Calculated properties

formula; symmetry; theory; result
TlPbAcBr6; P42nm, No. 102; r2SCAN+rVV10; "mean Bader charge on thallium atoms 0.71 e; mean Bader charge on lead atoms 1.24 e; mean Bader charge on actinium atoms 2.18 e; mean Bader charge on bromine atoms -0.69 e"
Zr4FeCo3; I4/mmm, No. 139; r2SCAN; "imaginary dielectric function ε2 (interband only) at 0.5 eV 26; imaginary dielectric function ε2 (interband only) at 0.75 eV 16; imaginary dielectric function ε2 (interband only) at 1 eV 15; imaginary dielectric function ε2 (interband only) at 1.25 eV 13; imaginary dielectric function ε2 (interband only) at 1.5 eV 14; imaginary dielectric function ε2 (interband only) at 2 eV 20"
CsKGeSe2S; C2/m; HSE06; calculated band gap Eg 2.48 eV
C4H14F2N2O10P2U2; P-1; r2SCAN+rVV10; "mean Bader charge on nitrogen atoms -1.12 e; mean Bader charge on hydrogen atoms 0.13 e; mean Bader charge on uranium atoms 3.14 e; mean Bader charge on carbon atoms 0.27 e; mean Bader charge on phosphorus atoms 3.67 e; mean Bader charge on oxygen atoms -1.27 e"
K2Cd2OSe2; C2/m, No. 12; r2SCAN+rVV10; ΔHf -1.18 eV/atom
Ca2AcSbO6; Pc, No. 7; r2SCAN; "per-atom electron population of the occupied Sb(5p) states 1.0; antimony 5p band centre (filled states only, valence band top at zero) -3.79 eV; per-atom electron population of the occupied O(2p) states 5.1; oxygen 2p band centre (filled states only, valence band top at zero) -1.52 eV"
BaZn3Sb3; R-3; r2SCAN+rVV10; electronic density of states N(EF) with SO coupling 0.32 per eV per atom
AgCoO2; P63/mmc, No. 194; GW (G0W0@r2SCAN); "quasiparticle weight at the valence band maximum 0.67; quasiparticle weight at the conduction band minimum 0.71"
MgCdTeSe; I212121, No. 24; HSE06; "calculated minimum direct energy gap 2.18 eV; calculated Eg (with SOC) 1.94 eV; calculated minimum direct band gap with spin-orbit coupling 1.94 eV"
Y8Cu7MgO20; P1, No. 1; r2SCAN shifted to the HSE06 gap; "long-wavelength refractive index 1.94; optical permittivity ε_opt 3.78; optical constant n at 589 nm 1.99; zero-frequency electronic birefringence Δn(0) 0.080; optical anisotropy Δn (589 nm) 0.099; reciprocal dispersive power 26"
Ca3La2Au4; P21/c, No. 14; r2SCAN; "principal EFG component Vzz at the La site -1.91 ×10²¹ V/m²; EFG asymmetry (La) 0.49; magnitude of the La quadrupole coupling constant 9.54 MHz; position of the highest-frequency peak in the lanthanum NQR spectrum 1.99 MHz"
SrPd3Ga2; P6/mmm; r2SCAN; "Fermi-level DOS projected onto Sr 4d orbitals (per eV per Sr atom) 0.13; Fermi-level DOS projected onto Pd 4d orbitals (per eV per Pd atom) 0.10; Fermi-level DOS projected onto Ga 4s orbitals (per eV per Ga atom) 0.034; Fermi-level DOS projected onto Ga 4p orbitals (per eV per Ga atom) 0.26"
Ti5Nb5As6; Amm2, No. 38; r2SCAN; calculated band gap Eg 0.00 eV
NaCuOsO5; C2/c, No. 15; r2SCAN; calculated Eg (with SOC) 0.00 eV
Ra2Ag3CuSn2S8; P1, No. 1; r2SCAN+rVV10; "per-atom electron population of the occupied Ag(4d) states 9.8; silver 4d band centre (filled states only, valence band top at zero) -3.98 eV; per-atom electron population of the occupied Cu(3d) states 9.7; copper 3d band centre (filled states only, valence band top at zero) -1.96 eV; per-atom electron population of the occupied Sn(5s) states 1.2; tin 5s band centre (filled states only, valence band top at zero) -9.40 eV"
Zr2Au2Zn15; R-3m, No. 166; r2SCAN; "Fermi-level DOS projected onto Zr 4d orbitals (per eV per Zr atom) 1.01; Fermi-level DOS projected onto Au 5d orbitals (per eV per Au atom) 0.054; Fermi-level DOS projected onto Zn 3d orbitals (per eV per Zn atom) 0.006"